Calculated properties

When Si2H6* splitting into 2 SiH3* on Si-terminated CoSi2(111) precovered with 9.9 Cl per nm² (1.12 nm² cell) is calculated with r2SCAN+rVV10//rev-vdW-DF2 (remark: the same calculation in rev-vdW-DF2 missed its lab check on clean surfaces' barriers; the surface itself rearranges; the layer rearranges into a lower form than its reference; an adsorbed state may be short-lived; the layer has a lower arrangement that the search missed; the layer rearranges into a higher form than its reference, and a lower one may exist; may include a further rebuilding of the surface; no saddle, and the path may rise further), the maximum of the proposed path's energy profile (separately adsorbed products set to zero) is 2.39 eV.